DFT results

Within r2SCAN molecular dynamics, one impact of a neutral 25 eV He atom on pristine (-111) facet of m-HfO2 (incident along the normal, on a line that passes 0.80 Å from O 1.2 Å below the top and 1.59 Å from Hf 1.2 Å below the top, slab at 0 K) (remark: not checked against measurements; one trajectory, not a mean) is found to have a relaxed vertical depth of the He left in or on the host, below its highest atom, negative above of 3.0 Å, a distance from the He that stays to the nearest O atom (after relaxing) of 2.14 Å and a N_broken, slab bonds still broken between remaining atoms after relaxing of 0.00.